When Nb_V in Cr3Si-type PtV3 (1 in every 24 substituted) is calculated with r²SCAN+SOC, the density of states within about 0.4 eV of the Fermi level is 1.137 states/eV per atom. We ran TM on neutral Te_i in ordered YTe0.5S0.5 (space group P63/mmc) (pure-element reservoirs, 32-atom supercell) (remark: doubtful: it includes the strain energy of another functional's geometry) and found that its formation energy is 3.21 eV. We ran GGA-PBEsol on Mn substituting for Ge in Ni2Ge (space group P63/mmc) (16.7% Mn) and found that its density of states within about 0.4 eV of the Fermi level is 0.611 states/eV per atom, its spin polarisation near the Fermi level is 3.32 %, its net spin moment of the cell is 4.445 μB and its largest spin moment on one atom is 3.371 μB. We ran r²SCAN+D3(BJ) on a (1 1 0) slab of ZnAg3Y4 (space group P4/mmm) (film thickness 10.1 Å) and found that its work function is 3.39 eV. When La4Mg5Ca (space group P4/mmm) is calculated with SOGGA (remark: doubtful: it includes the strain energy of another functional's geometry), the formation energy is -0.07 eV per atom. We ran OFR2 on P_N in AlZr4N2 (space group Cmcm) (dopant: P, 25%) and found that its density of states within about 0.4 eV of the Fermi level is 0.426 states/eV per atom. When a neutral H vacancy (2-fold site) in KH3Cu2Se2O10 (space group C2/m) (36-atom cell, from the pure elements) is calculated with SevenNet-l3i5 (machine-learned potential), the formation energy is 1.87 eV. We ran optB88-vdW on a neutral Ti interstitial in Ba2Ti2O5 (space group P4/mmm) (36-atom cell) and found that its density of states within about 0.4 eV of the Fermi level is 0.421 states/eV per atom. We ran GGA-PBEsol on Ta_Hf (site 2 of 2) in Ti4Hf3C7 (space group R-3m) (dopant: Ta, 11.1%) and found that its density of states within about 0.4 eV of the Fermi level is 0.159 states/eV per atom. When Hg6Te5Se (space group Pm) is calculated with r²SCAN, the density is 7.681 g/cm³, the mean distance to the nearest neighbour is 2.789 Å, the lattice constant a is 7.964 Å, the lattice constant b is 4.608 Å, the lattice constant c is 11.62 Å and the β of the conventional cell is 103.3 °. We ran MS-PBEl on ordered V2Se0.75S0.25 (space group I4mm) and found that its density of states within about 0.4 eV of the Fermi level is 0.740 states/eV per atom. We ran r²SCAN on LaY4Bi4Sb (space group Immm) and found that its mean distance from Y to its 6 nearest neighbours is 3.173 Å. When the (001) surface of RhPt2Bi4 (space group C2/m) (6.1 Å film) is calculated with r²SCAN+D3(BJ)-ATM, the work function is 4.02 eV. When a 2D form of Mo3S3SeTe2 (space group Cm) (1-layer-thick film) is calculated with PET-MAD-S 1.6+D3(BJ) (machine-learned potential), the formation energy is -0.66 eV per atom. We ran r²SCAN-L on neutral V_Cu (site 1 of 2) in Cu2Mg (space group P63/mmc) (supercell of 36 atoms) and found that its density of states within about 0.4 eV of the Fermi level is 0.377 states/eV per atom. When a (1 0 0) slab of Mo2W2V7 (space group C2/m) (film thickness 16.2 Å) is calculated with HSE03, the computed band gap is 0.00 eV. When a (1 0 0) slab of Pt5Ta (space group Cmmm) (film thickness 9.8 Å) is calculated with r²SCAN, the computed band gap is 0.00 eV. When neutral V_Te (next to 1 Cd and 3 Zn) in Zn3Cd3S4Te2 (space group Cm) (pure-element reservoirs, 36-atom supercell) is calculated with r²SCAN, the formation energy is 2.20 eV. We ran B3PW91 on a neutral As-on-Sb antisite (site 1 of 2) in In4AsSb3 (space group I-42m) (32-atom cell) and found that its computed widest gap near the Fermi level is 0.382 eV and its computed gap between filled and empty levels is 0.382 eV. When O_F in TlNaCs2F6 (space group Fm-3m) (dopant: O, 16.7%) is calculated with r²SCAN, the lattice constant a is 9.011 Å, the mean distance from the doped site to its 2 nearest neighbours is 2.300 Å and the change in volume per atom is 0.630 %. We ran GGA-PBEsol on W_Ti in TaTi4N4 (space group I4/m) (1 in every 16 substituted) and found that its substitution energy is 2.66 eV. When a (0 1 0) slab of GaCuBeSe3 (space group Cm) (film thickness 3.8 Å) is calculated with TASK, the electron affinity is 2.78 eV. We ran HSE on Sb_Si in orthorhombic Pt3Si (1 in every 8 substituted) and found that its substitution energy is 1.94 eV. When the (100) surface of BaPdP (space group I41md) (8.7 Å film) is calculated with PET-MAD-S 1.6 (machine-learned potential), the surface energy is 0.77 J/m².